methylated amorphous SiO2 (a model of SiOCH), with 2.8 Si-CH3 and 1.4 OH per nm², reaction C-H* + RuO4 → C-(RuO4·H)* at a full inhibitor layer of butyltrihydroxysilane (bound by Si(nBu)(OH)3 → SiC4H11O3* + H*; 2.8 per nm²), less one molecule per cell,, 1.45 nm² cell, gas at 10 Pa by transition-state theory on r2SCAN+rVV10 (remark: not checked against measurements; one patch of a glass that a learned potential made; the slab may have a lower form; with estimated vibrations) -> Arrhenius E_a of the reaction from the adsorbed state at 250 °C 1.15 eV, log10 of the prefactor of the reaction from the adsorbed state in s⁻¹ at 250 °C 10.6, log10 of the forward rate constant from the adsorbed state (s⁻¹) at 250 °C -0.5, lg(k_rev/s⁻¹), T = 250 °C -2.5, log10 of the reactive uptake coefficient at 250 °C -9.0